Fe$_{4}$MnPdPt$_{2}$ [Pmmm], with the lattice vectors of MnFe$_{4}$PdNi$_{2}$ by DFT-PBEsol (remark: doubtful) => mean distance to the nearest neighbour 2.477 Å, mean distance from the Pt site to its 12 nearest neighbours 2.572 Å
AuBaGaPd [R3m], with the lattice vectors of BaPdCuGa by DFT-r2SCAN => mean distance to the nearest neighbour 2.782 Å, mean distance from the Au site to its 6 nearest neighbours 2.711 Å
CoFe$_{3}$Ni$_{4}$Pt$_{4}$ [Pmm2], shear strain of +1.8% between the [001] and [100] directions by DFT-PBEsol => mean distance to the nearest neighbour 2.549 Å, shortest distance from Pt to its first shell of neighbours 2.532 Å, longest distance from Pt to its first shell of neighbours 2.667 Å
MgNi$_{2}$Te$_{3}$ [P6$_{3}$22], +1.6% (0001) biaxial strain, out-of-plane dimension fixed by DFT-r2SCAN => mean distance to the nearest neighbour 2.757 Å, shortest distance from Te to its first shell of neighbours 2.712 Å, longest distance from Te to its first shell of neighbours 2.847 Å